At the r²SCAN on r²SCAN+rVV10 geometries level, a freestanding (001)-oriented antipolar Pbca Hf₀.₅Zr₀.₅O₂ thin film with a thickness of 6 cation layers (alternating Hf/Zr planes, NH replacing O at a coverage of 2 per 53 Å² per side, indexed to a 10.0 × 5.2 × 5.1 Å cell) (remark: not checked against measurements) shows a surface energy γ (mean of both faces, relative to the crystal and free NH3 and H2O at 0 K) of 2.58 J m⁻², an E − E_ref (ref.: bulk monoclinic P21/c with isolated NH₃ and H₂O at 0 K) of 744.5 meV per cation and a ΔE_bulk of the parent phase relative to the m-phase (P21/c) of 41.3 meV per cation.
At the r²SCAN on r²SCAN+rVV10 geometries level, a freestanding (100)-oriented antipolar Pbca HfO₂ thin film with a thickness of 2 cation layers (indexed with a = 10.0 Å, b = 5.2 Å, c = 5.0 Å, no adsorbates) (remark: not checked against measurements; it may have no barrier to the lower form; only metastable) shows a surface energy γ (mean of both faces) of 1.95 J m⁻², an energy measured from that of the bulk P21/c monoclinic structure of 1643.7 meV per cation and an abs(E_vac(top face) − E_vac(bottom face)) of 0.00 eV.